First-principles data

We ran DFT-PBEsol on the (11-20) surface of CdCu2Sn in P-6m2, hexagonal (film thickness 6.3 Å) and found that its WF is 4.4 eV. When As on the Se site (site 1 of 3) in CuGeLa3Se7 in P6_3, hexagonal (1 in every 14 substituted) is calculated with PET-OMat-S (machine-learned potential), the substitution energy is 1.9 eV. We ran DFT-r2SCAN on the (10-11) surface of ilmenite NiO3Ti (film thickness 8.4 Å) and found that its ionization potential is 6.1 eV. When HfSe6TaZr in Cm, monoclinic is calculated with DFT (LDA), the DOS near E_F (about ±0.2 eV) is 0.329 states/eV per atom. When a neutral O vacancy defect (site 3 of 4) in BaO6SrTi2 in P4mm, tetragonal (cell size N_atoms = 30) is calculated with DFT-r2SCAN (remark: doubtful: the moment doesn't fit the electron count, so bands are partly filled on this k-mesh), the total spin magnetic moment of the cell is 1.875 μ_B and the maximum atom-resolved spin moment is 0.258 μ_B. We ran rev-vdW-DF2 on a (001) film of VPt2 (about 13 Å thick) and found that its WF is 5.5 eV. We ran DFT-r2SCAN on Se on the N site in BaN2 in C2/c, monoclinic (1 in every 16 substituted) and found that its substitution energy is 0.5 eV. We ran DFT-r2SCAN on In2Ga4P3As3 in P1 and found that its bulk modulus is 73 GPa.